Calculated properties

[DFT-r2SCAN] D1a Ni4W: Bader volume averaged over W sites = 13.3 Å³, Bader volume averaged over Ni sites = 10.9 Å³
[DFT-r2SCAN] SnPd2P (Pnma, orthorhombic): plasma frequency ω_p = 4.09 eV, root mean square (RMS) electron velocity on the Fermi surface = 6.52 ×10⁵ m/s, λ × ρ_0 = 20.0 ×10⁻¹⁶ Ω m², smallest principal plasma frequency = 2.76 eV, ħω_p (max) = 5.36 eV, resistivity–mean free path product along the best axis = 12.3 ×10⁻¹⁶ Ω m²